First-principles data

Crystal & System & Method & Remark & Result \\
\hline
gas-phase reaction Si(CH3)3(OC(CH3)(CHC(CH3)(O))) → Si(CH3)3(OC(CH2)(CHC(CH3)(O))) + H & - & ωB97M-V//PBE0-D3(BJ) & not checked against measurements & ΔH$_{r}$(T = 298 K) 371.0 kJ mol⁻¹ \\
gas-phase reaction SiH2F2 → SiHF + HF & - & rev-vdW-DF2//PBE0-D3(BJ) & not checked against measurements & ΔH$_{r}$(T = 298 K) 326.7 kJ mol⁻¹ \\
gas-phase reaction Co(dmap)2 + H2O → Co(OH)(dmap) + Hdmap & dmap: 1-dimethylamino-2-propoxo & PBE0-D3(BJ) & not checked against measurements & 298 K reaction enthalpy 73.7 kJ mol⁻¹; reaction entropy at a temperature of 298 K and a pressure of 1 bar 92 J/(mol K) \\
gas-phase reaction Mg(EtCp)2 + NH3 → Mg(EtCp)(NH2) + EtCpH & - & CCSD(T)//PBE0-D3(BJ) & not checked against measurements & 298 K reaction enthalpy 93.0 kJ mol⁻¹ \\
gas-phase reaction SiH2(NMe2)2 + H2O → SiH(NMe2)2(OH) + H2 & - & CCSD(T)//PBE0-D3(BJ) & - & 298 K reaction enthalpy -104.7 kJ mol⁻¹ \\
gas-phase reaction Cu(Me-amd) → Cu + Me-amd & Me-amd: N,N'-dimethylacetamidinate & optB88-vdW//PBE0-D3(BJ) & not checked against measurements & ΔH$_{r}$(T = 298 K) 239.3 kJ mol⁻¹ \\
gas-phase reaction TiCl4 + H2 → TiHCl3 + HCl & - & ωB97M(2)//PBE0-D3(BJ) & not checked against measurements & 298 K reaction enthalpy 167.8 kJ mol⁻¹ \\
the gas-phase reaction Ga(NEt2) → GaH + EtN=CHMe & - & ωB97M(2)//PBE0-D3(BJ) & not checked against measurements & 298 K reaction enthalpy 158.3 kJ mol⁻¹ \\